First-principles data

film of GeSb<sub>2</sub>Te<sub>4</sub>(0001) (R-3m) on Bi<sub>2</sub>O<sub>2</sub>Se(103) (I4/mmm) by r2SCAN+rVV10 with HSE06 band edges (remark: this method missed its lab check) -> conduction offset (film less substrate) 0.05 eV
Sm(OH)<sub>2</sub>Cl in Pnma, hole carriers by HSE06 -> Seebeck coefficient at 900 K (doping 1e+18 per cm³) 764 μV/K, Seebeck coefficient at 900 K (doping 1e+19 per cm³) 565 μV/K, Seebeck coefficient at 900 K (doping 1e+20 per cm³) 368 μV/K, Seebeck coefficient at 900 K (doping 1e+21 per cm³) 183 μV/K
Fr<sub>3</sub>AuI<sub>6</sub> in Immm, 197Au Mössbauer parameters by r2SCAN+rVV10 -> quadrupole splitting (Au) 1.53 mm/s, field gradient Vzz (Au) 14.4 ×10²¹ V/m², field gradient's asymmetry (Au) 0.01
perovskite SrTaO<sub>2</sub>N, electrons in the conduction band by HSE06 + SOC -> Seebeck coefficient at 300 K (doping 1e+18 per cm³) -510 μV/K, Seebeck coefficient at 300 K (doping 1e+19 per cm³) -319 μV/K, Seebeck coefficient at 300 K (doping 1e+20 per cm³) -161 μV/K, Seebeck coefficient at 300 K (doping 1e+21 per cm³) -47 μV/K
SrCa<sub>2</sub>PN in P4/mmm, hole carriers by HSE06 + SOC -> Seebeck coefficient at 300 K (doping 1e+18 per cm³) 364 μV/K, Seebeck coefficient at 300 K (doping 1e+19 per cm³) 182 μV/K, Seebeck coefficient at 300 K (doping 1e+20 per cm³) 81 μV/K, Seebeck coefficient at 300 K (doping 1e+21 per cm³) 31 μV/K
amorphous Si<sub>0.36</sub>Mg<sub>0.25</sub>La<sub>0.24</sub>Al<sub>0.15</sub>O<sub>1.376</sub>N<sub>0.12</sub> by r2SCAN+U with HSE06's shift (remark: a learned potential made the glass) -> theoretical Tauc gap 5.348 eV, refractive index at 633 nm 1.776
NaFeV<sub>2</sub>O<sub>7</sub> in C2 by r2SCAN + SOC -> orbital moments (spins along b, Fe) 0.014 μB, orbital moments (spins along [1 0 0.89], Fe) 0.014 μB
Hg<sub>2</sub>ReBr<sub>8</sub> in C2/m by r2SCAN+rVV10 shifted to the HSE06 gap -> birefringence at 589 nm 0.233
K5AuO2At2 in Pbam, 197Au Mössbauer spectrum by r2SCAN+rVV10 -> quadrupole splitting (Au) -5.69 mm/s, field gradient Vzz (Au) -53.5 ×10²¹ V/m², field gradient's asymmetry (Au) 0.12
Ca<sub>3</sub>Al<sub>2</sub> in P4<sub>2</sub>/mnm by r²SCAN -> magnetic moment 0.00 μB/atom
MnGaGe in P4/nmm by r2SCAN + SOC -> orbital moments (spins along c, Mn) 0.014 μB, orbital moments (spins along a, Mn) 0.016 μB
Rb2CrCl4F2 in Fmmm by r2SCAN + SOC -> orbital moments (spins along a, Cr) -0.033 μB
Pb<sub>2</sub>MnAlO<sub>2</sub>(BO<sub>3</sub>)<sub>2</sub> in P2<sub>1</sub>/c by r2SCAN + SOC -> orbital moments (spins along b, Mn) -0.017 μB, orbital moments (spins along [1 0 0.32], Mn) -0.017 μB
scheelite HfGeO<sub>4</sub>, Nb-for-Hf substitution (Nb<sub>Hf</sub>), at the defect's most favorable μ limit by r2SCAN with HSE06 band edges -> formation energy with Fermi level in mid gap 0.27 eV
YFe<sub>4</sub>Si in Cmmm by r2SCAN + SOC -> magnetic anisotropy constant 0.70 MJ/m³, magnetic anisotropy energy 0.096 meV per magnetic atom
MnZrS<sub>3</sub> in P2<sub>1</sub>/m by r2SCAN + SOC -> orbital moments (spins along b, Mn) 0.006 μB, orbital moments (spins along [−0.58 0 1], Mn) 0.006 μB
Hf<sub>3</sub>Mn<sub>2</sub>Au in P4/mmm by r²SCAN -> field gradient Vzz (Au) -18.0 ×10²¹ V/m², field gradient's asymmetry (Au) 0.00
HgCrSbCl<sub>6</sub> in P312 by r2SCAN + SOC -> magnetic anisotropy constant 0.0006 MJ/m³, magnetic anisotropy energy 0.0011 meV per magnetic atom
Sr<sub>2</sub>Ca<sub>6</sub>Pt in Fm-3m by r²SCAN -> field gradient Vzz (Sr) 0.00 ×10²¹ V/m², field gradient Vzz (Ca) -2.22 ×10²¹ V/m², field gradient's asymmetry (Ca) 0.00, quadrupole coupling size (Ca) 2.19 MHz, highest NQR line (Ca) 0.470 MHz, field gradient Vzz (Pt) 0.00 ×10²¹ V/m²
BaSm<sub>2</sub>FeS<sub>5</sub> in I4/mcm by r²SCAN -> band centre from the valence band top (filled shells, S 3p) -3.31 eV
CsInNbCl<sub>6</sub> in C2/c by r2SCAN+rVV10 -> Curie temperature 5.7 K, mean field temperature 9.0 K, magnon bandwidth 9.5 meV, spin wave stiffness 25 meV Å², exchange stiffness 0.04 pJ/m
RbK2(CO3)2 in R-3m by r²SCAN -> mean field temperature 149 K, Curie Weiss temperature 149 K, magnon bandwidth 674 meV, spin wave stiffness 88 meV Å², exchange stiffness 0.19 pJ/m
PdPtBi in C2/m by r²SCAN -> field gradient's asymmetry (Pd) 0.41, highest NQR line (Pd) 6.40 MHz, field gradient Vzz (Pt) -12.6 ×10²¹ V/m², field gradient's asymmetry (Pt) 0.73
BaAuGa in P6<sub>3</sub>/mmc by r²SCAN -> field gradient Vzz (Ba) -10.0 ×10²¹ V/m², field gradient's asymmetry (Ba) 0.38, quadrupole coupling size (Ba) 57.3 MHz, highest NQR line (Ba) 29.3 MHz, field gradient Vzz (Au) 32.8 ×10²¹ V/m², field gradient's asymmetry (Au) 0.06
HfNBr/BiTeCl van der Waals heterostructure by HSE06 with a spin-orbit shift -> theoretical lower sheet's gap 1.337 eV, theoretical upper sheet's gap 2.972 eV
Ba<sub>2</sub>ZnN<sub>2</sub> in I4/mmm by HSE06 + SOC -> undoped Seebeck coefficient (a, 600 K) 220 μV/K
Y5AlSi2 in I4/mcm by r²SCAN -> plasma frequency 1.59 eV, rms Fermi velocity 2.23 ×10⁵ m/s, resistivity times mean free path 47.8 ×10⁻¹⁶ Ω m², lowest plasma frequency 1.27 eV, highest plasma frequency 1.72 eV, resistivity times mean free path along best axis 41.8 ×10⁻¹⁶ Ω m²
Y<sub>4</sub>C<sub>7</sub> in P2<sub>1</sub>/c, hole carriers by HSE06 + SOC -> highest power factor over relaxation time (with a coefficient of at least 100 microvolt per K, 300 K) 4.8 ×10¹⁰ W/(m K² s), highest power factor over relaxation time (with a coefficient of at least 100 microvolt per K, 900 K) 31 ×10¹⁰ W/(m K² s)
ZrTiNb in I212121 by r²SCAN -> magnetic moment 0.00 μB/atom
MoS<sub>2</sub>/MgPSe<sub>3</sub> van der Waals heterostructure by r2SCAN+rVV10 -> interface dipole 0.091 eV
CaMgAu2Zn2 in P-3m1, 197Au Mössbauer spectrum by r²SCAN -> quadrupole splitting (Au) 2.35 mm/s, field gradient Vzz (Au) 22.2 ×10²¹ V/m², field gradient's asymmetry (Au) 0.00
AgAuGa<sub>2</sub>Te<sub>4</sub> in I-4 by r2SCAN+rVV10 -> field gradient Vzz (Au) 4.16 ×10²¹ V/m², field gradient's asymmetry (Au) 0.00, quadrupole coupling size (Au) 55.0 MHz, highest NQR line (Au) 27.5 MHz